DFT results

DD-r2SCAN gives O-site C paired with interstitial K in alpha-quartz SiO2 (P3221) (energetically preferred configuration in each charge state) (remark: not checked against measurements) a transition level ε(0/-1) measured from the VBM of 6.07 eV, a pressure dependence of the (0/-1) level above EV, d(ET − EV)/dP of 1 meV/GPa and a ∂(E_CBM − ε(0/-1))/∂P of 128 meV/GPa.

RPBE + defect scattering theory gives interstitial C paired with a Ti-site vacancy in Al2Ti (Cmmm) (with b the longer of the a and b axes) (remark: not checked against measurements) a Tr(Δρ0)/(3c) (c → 0) of 49.9 μΩ cm per at.%.

LC-ωPBE-D3(BJ)/SMD//B3LYP-D4 gives the rupture of the Si–N linkage of Si(NH2)2(OH)-NH2, a molecular model of silicon nitride, by HF together with HCl in aqueous medium (with 3 extra water molecules treated explicitly, 1 mol L⁻¹ preassembled etchant, via an associative pathway) (remark: this method missed its lab check; ωB97M-V's Si-N barriers are far below those from measured etch rates) a Gibbs energy of activation at 25 °C taken as the largest increase from the reactants or any preceding minimum of 45.7 kJ mol⁻¹ and a log10 of the Eyring rate constant per bond (s⁻¹) at 25 °C and 1 M preassociated etchant of 4.8.

HSE06 on r2SCAN+rVV10 geometries gives Hf0.5Zr0.5O2 with the monoclinic P21/c structure and dual cation substitution by Zn (6.25%) and W (6.25%) (fully relaxed, single Hf14Zr14Zn2W2O64 SQS) (remark: not checked against measurements) a total energy difference with respect to the polar Pca2_1 polymorph of -59.3 meV per formula unit.

RPBE//r2SCAN+rVV10 gives the etch step CF4(g) → CF3 (on 1 P) + F (on 1 In) (CF4 breaking its C-F bond) on InP (110) surface, no adsorbates (periodic surface cell, 1.47 nm² in area) (remark: not checked against measurements) an activation energy from the adsorbed state of 2.41 eV, a ΔETS (relative to the separated reactants) of 2.56 eV, a barrier height for the reverse reaction of 2.54 eV and an Ea,overall (largest rise from any state to a later one) of 2.56 eV.

r2SCAN meta-GGA predicts that an ordered alloy with boron at a site fraction x = 1/8 on the gallium sublattice of GaN (P63mc) (wurtzite-type, uncharged Ga7BN8 cell in space group P3m1, [0001] tensile loading with all other stresses relaxed to zero) has a separation of the boron–nitrogen neighbours most extended by the load at 8.1% applied tensile strain of 1.894 Å, a separation of the boron–nitrogen neighbours most extended by the load at 8.4% applied tensile strain of 1.971 Å, a separation of the boron–nitrogen neighbours most extended by the load at 8.8% applied tensile strain of 2.086 Å and a separation of the boron–nitrogen neighbours most extended by the load at 10% applied tensile strain of 2.456 Å.

DFT (PBEsol) gives a 3-atom Pd cluster on bare wurtzite ZnO(10-10) (unreacted with the surface) (remark: the same calculation in r2SCAN+rVV10 missed its lab check) an energy of the non-flat (heaped or upright) geometry referenced to the flat-lying geometry of 1.07 eV.

harmonic transition-state theory on RPBE//rev-vdW-DF2 gives the reaction TaH(NH2)Cp2* → Ta(NH2)Cp2* + H* on N-terminated ε-TaN(10-11) a log10(k_rev/s⁻¹) at 300 °C, per site at unit coverages of 2.9.